Calculations on 2H-tantalum disulfide in P6₃/mmc with rev-vdW-DF2 yield a total magnetic moment per atom of 0.00 μB/atom.
Calculations on cubic magnesium iridium antimonide (MgIrSb) in F4̄3m with r2SCAN yield a total magnetic moment per atom of 0.00 μB/atom.
With r2SCAN, we obtain for cubic intermetallic Ti₃Re in Fm3̄m a total magnetic moment per atom of 0.63 μB/atom.
With r2SCAN, we obtain for tetragonal intermetallic La₂Cu₂Sn in P4/mbm a total magnetic moment per atom of 0.00 μB/atom.
With r²SCAN+rVV10, we obtain for hexagonal barium indium phosphide (BaIn₂P₂) in P6₃/mmc a total magnetic moment per atom of 0.00 μB/atom.
With r²SCAN+rVV10, we obtain for rhombohedral Y₆Se₂S₃ in R3̄m (remark: the magnetic order is undecided) a total magnetic moment per atom of 0.10 μB/atom.
With r2SCAN, we obtain for monoclinic FeCd₂SbO₆ in P2₁/c a total magnetic moment per atom of 0.00 μB/atom.
With HSE06, we obtain for triclinic bismuth zirconium oxide (BiZrO₄) in P1̄ a total magnetic moment per atom of 0.00 μB/atom.